Simulation summary

| Crystal | Space group | System | Method | Remark | Surface energy per unit area [J/m²] |
|---|---|---|---|---|---|
| tetragonal LiZnGeTaN₄(101) slab | I4̄ | - | DFT (r2SCAN) | - | 1.5 |
| SnO | R-3 | (11-20) surface | DFT (r2SCAN) | - | 0.3 |
| orthorhombic Ni₂YTlO₇(001) slab | Imma | no spin | r2SCAN+U | may be polar | 1.7 |
| MgInGaSnN4 | Pc | (010) surface | DFT (r2SCAN) | - | 1.6 |